Calculated properties

## cyclic CCHCH(O)CHCH adsorbed on the W(110) surface
rev-vdW-DF2 results
remark: some starts fell apart, so it may be short-lived
closest O(ads)–W(surf) contact: 2.10 Å
closest C(ads)–W(surf) contact: 2.14 Å
oxygen–carbon bond length in the adsorbate: 1.50 Å
largest C-C bond length inside the adsorbate: 1.53 Å